H/Ge(100)-(2×1) with H-Ge-Ge-H dimers, etch step (*Ge)2(*GeH)Ge(OH) + H2O(g) + H2O(g) → (*Ge)(*GeH)Ge(OH)2 + *GeH + H2O(g) (H2O breaking the Ge-Ge back bond, with a second H2O as the proton's relay), periodic slab with a lateral area of 1.28 nm² by r2SCAN+rVV10 → newly formed Ge–O bond distance in the product state 1.79 Å, newly formed Ge–H bond distance in the product state 1.53 Å
monoclinic HfO$_2$($\bar{1}$11) hydroxylated to 2.3 terminal OH/nm² and 2.3 bridging OH/nm², reaction O-H* + Ge2H6 → O-GeH3* + GeH4 (first ligand exchange; GeH3 = germyl), periodic cell with a 1.31 nm² cross section by r2SCAN+rVV10 → newly formed Ge–O bond distance in the final state 1.75 Å